Computed values

DFT-PBE run on Hf2NbTi2C5 [R3m] finished: density of states within about 0.2 eV of the Fermi level = 0.233 states/eV per atom
DFT-PBEsol run on ReSSe, 2D form finished: density of states within about 0.2 eV of the Fermi level = 0.532 states/eV per atom, mean in-plane Young's modulus of the sheet = 134.1 N/m
r2SCAN+D4 run on Ga4NPAs2 [R3m] finished: density of states within about 0.2 eV of the Fermi level = 0.053 states/eV per atom
r2SCAN+rVV10 run on SbGa3N2P2 [Pm], at 20 GPa finished: density of states within about 0.2 eV of the Fermi level = 0.249 states/eV per atom
DFT (LDA) run on Pt3S2Se4 [P-3m1], +1.5% uniaxial strain along [11-20] (remark: doubtful) finished: density of states within about 0.2 eV of the Fermi level = 0.208 states/eV per atom
DFT-PBEsol run on Fe4Co5Pt [Cmmm], -0.5% uniaxial strain along [001] finished: density of states within about 0.2 eV of the Fermi level = 0.965 states/eV per atom, spin polarisation near the Fermi level = -64.07 %, largest spin moment on one atom = 2.580 μB, energy relative to the unstrained cell = 0.225 meV/atom, uniaxial stress, positive in tension = -1.086 GPa
DFT-PBE run on TiW [Cmmm] finished: density of states within about 0.2 eV of the Fermi level = 1.402 states/eV per atom, mean Fermi velocity = 3.967 10⁵ m/s
LAK run on intermetallic MnPtNi6 [P4/mmm] finished: density of states within about 0.2 eV of the Fermi level = 0.878 states/eV per atom, spin polarisation near the Fermi level = -66.98 %, largest spin moment on one atom = 3.636 μB